Calculated properties

reaction Rh(acac)(CO)* → Rh(acac)* + CO* on Al/Rh-terminated RhAl(110), acac: acetylacetonate by harmonic transition-state theory on optB88-vdW//rev-vdW-DF2 (remark: the same calculation in rev-vdW-DF2 missed its lab check on barriers; an earlier saddle may be higher) => log10 k_fwd (s⁻¹) at 200 °C 7.7, log10 k_fwd (s⁻¹) at 300 °C 8.5, log10 k_fwd (s⁻¹) at 400 °C 9.1, log10 k_b (s⁻¹ per site, unit coverages) at 300 °C 9.6
SiH3SiH2 adsorbed on the (111) face of iridium with an existing adlayer of 3.1 acac/nm², 1.61 nm² cell, acac: acetylacetonate by RPBE//rev-vdW-DF2 (remark: the same calculation in rev-vdW-DF2 missed its lab check on clean surfaces; the layer rearranges into a higher form than its reference, and a lower one may exist; the layer has a lower arrangement that the search missed; the search may have missed a lower arrangement of the layer) => formation energy relative to SiH4(g) and H2(g) 0.50 eV
H at the (11-24)[1-100] symmetric tilt grain boundary in hcp Ru, interstitial, 1.55 solute atoms per nm² by r²SCAN => minimum H-Ru distance 1.89 Å, Q_Bader of solute H -0.20 e, dilation normal to the GB plane relative to the clean GB 0.03 Å
amorphous mixed oxide of indium, gallium and zinc in the atomic proportions 4:2:3, In atom (bonded to 5 O at 2.04 to 2.18 Å), no defects, quench #1 by r²SCAN (remark: such values missed their lab check, which had only other elements; a learned potential made the glass) => nuclear quadrupole interaction constant C_Q(¹¹⁵In) 295 MHz, EFG tensor asymmetry 0.34
α-quartz SiO2, F–C complex (F(i)–C(O)), charge 0, spin 1/2, about C1 symmetry, nucleus: F with 1 C at 1.36 Å, part of the defect, 1.36 Å from the atom with the most spin by PBEsol on HSE06 geometries => integrated spin magnetization in the atom's Voronoi volume 0.118 electrons
clean (110) surface of tungsten, (cyclopentadienyl)tris(dimethylamido)hafnium adsorbed on a full inhibitor layer of aniline (bound by aniline → C6H6N* + ½ H2; 2.0 per nm²), 1.48 nm² surface unit cell, gas-phase pressure of 10 Pa by transition-state theory on rev-vdW-DF2//r2SCAN+rVV10 (remark: not checked against measurements; its electronic state is in doubt; with estimated vibrations) => log₁₀ of the equilibrium fractional surface coverage of the undissociated molecule at 250 °C, reactions excluded -7.0
Pb3Ba5 (I4/mcm), r2SCAN-optimized geometry by HSE06 (remark: the structure isn't fully relaxed; its Fermi surface is small, so slight doping could change this greatly) => ballistic conductance per unit area across the (001) plane 0.0200 ×10¹⁵ S/m², ballistic conductance per unit area across the (100) plane 0.0374 ×10¹⁵ S/m², ballistic conductance per unit area across the (110) plane 0.0390 ×10¹⁵ S/m², ballistic conductance per unit area across the (101) plane 0.0359 ×10¹⁵ S/m², ballistic conductance per unit area across the (111) plane 0.0379 ×10¹⁵ S/m²
beta-SiC, O interstitial defect (O(i)), neutral defects at 1e20 cm⁻³ by r2SCAN + T-matrix and Boltzmann transport (remark: this method missed its lab check; rough, as an atom is too loosely held to be harmonic) => ⟨τ_ph-def⁻¹⟩ at 2 THz 0.35 ns⁻¹, ⟨τ_ph-def⁻¹⟩ at 3 THz 1.1 ns⁻¹, ⟨τ_ph-def⁻¹⟩ at 4 THz 4.6 ns⁻¹, ⟨τ_ph-def⁻¹⟩ at 6 THz 91 ns⁻¹, ⟨τ_ph-def⁻¹⟩ at 8 THz 94 ns⁻¹, ⟨τ_ph-def⁻¹⟩ at 12 THz 61 ns⁻¹
the gas-phase protolysis Al(CH3)2Cl + HCOOH → Al(HCOO)(CH3)2 + HCl by CCSD(T)//ωB97X-D3(BJ) => enthalpy change from reactants to products at 298 K -42.8 kJ mol⁻¹
Si(100)-(2×1) with H-Si-Si-H surface dimers (one H per dimer atom), reaction Si-H* + Hf(MeCp)2Me(OMe) → Si-Hf(MeCp)2(OMe)* + CH4 (Hf(MeCp)2Me(OMe) = methoxo(methyl)bis(methylcyclopentadienyl)hafnium), 1.18 nm² of surface per supercell by HSE06-D3(BJ)//r2SCAN+rVV10 (remark: not checked against measurements; the gaseous product is hardly bound there) => adsorbed-product state energy with respect to the isolated reactants -0.91 eV
gaseous Rh(MeCp)(cod)⁺, doublet, cation of: (1,5-cyclooctadiene)(methylcyclopentadienyl)rhodium by ωB97X-D3(BJ) => Hirshfeld charge q(Rh) 0.42 e, Hirshfeld charge of the methylcyclopentadienyl group 0.25 e, Hirshfeld charge on the 1,5-cyclooctadiene ligand 0.33 e, Hirshfeld ρ_s(Rh) 0.53, integrated Hirshfeld spin density on the methylcyclopentadienyl ligand 0.30, Hirshfeld spin population on the 1,5-cyclooctadiene ligand 0.17
amorphous mixed oxide of indium, gallium and zinc in the atomic proportions 2:1:1, O atom (of a hydroxyl; neighbours Zn at 2.02 Å (which has 4 O), Zn at 2.09 Å (5 O), In at 2.17 Å (6 O); H at 0.996 Å; 1.0 Å from the defect) at interstitial H (charge +1; as a hydroxyl; nearest metals Zn at 2.4 Å, In at 2.6 Å, Zn at 2.6 Å, Ga at 2.7 Å and In at 2.8 Å) by r2SCAN with a full core hole (remark: such values missed their lab check; a learned potential made the glass; includes a lasting rearrangement of the glass) => defect-induced shift of the same atom's O K-edge onset 1.76 eV, O K-edge absorption centroid shift relative to the same atom without the defect 1.15 eV
SiF2 adsorbed on Si-terminated IrSi(011) (axes b < a < c) by detailed balance with unit sticking on optB88-vdW//rev-vdW-DF2 (remark: the same calculation in rev-vdW-DF2 missed its lab check on binding energies) => log10 of the desorption rate constant in s⁻¹ at 200 °C -11.1, log10 of the desorption rate constant in s⁻¹ at 300 °C -6.3, log10 of the desorption rate constant in s⁻¹ at 400 °C -2.8
NH3 on C(111):H (diamond, one H per topmost C), molecular adsorbate, areal density 1.14 nm⁻² by HSE06-D3//r2SCAN+rVV10 (remark: not checked against measurements) => E_ads (negative for stable adsorption) -0.13 eV
gas-phase ion-pair formation e⁻ + VMe3 → VMe2⁺ (rearranged) + CH3⁻ + e⁻ by r2SCAN-D4//ωB97X-D3(BJ) (remark: not checked against measurements) => thermodynamic threshold (T = 0 K) 9.06 eV
La3Li4Ge4 (Immm), r2SCAN-optimized geometry with lattice parameters a < b < c by r2SCAN + Boltzmann transport with a constant mean free path (remark: this method missed its lab check; so anisotropic that a polycrystal's value can lie far from the mean) => ordinary low-field Hall coefficient R_H for B ∥ a at 295 K (negative for electrons) -4.54 ×10⁻¹⁰ m³/C, initial slope dρ_H/dB of the ordinary Hall resistivity for B ∥ b at 295 K (negative if electron-like) 13.7 ×10⁻¹⁰ m³/C, low-field ordinary Hall coefficient R_H at 295 K for B ∥ c 14.8 ×10⁻¹⁰ m³/C, directionally averaged low-field Hall coefficient R_0 at T = 295 K 8.01 ×10⁻¹⁰ m³/C